Simulation summary

DD-PBE0 on HSE06 geometries run on corundum (Al₂O₃), Ga_{Al}, charge +1, spin 1/2, about C1 symmetry, nucleus: Al with 6 O at 1.82 to 2.00 Å, 1.85 Å from the atom with the most spin (remark: the isotropic part lacks core polarization) finished: isotropic hyperfine parameter a for ²⁷Al = -29.0 MHz, axial part b of the aluminum-27 hyperfine interaction (A∥ = A_iso + 2b) = 0.94 MHz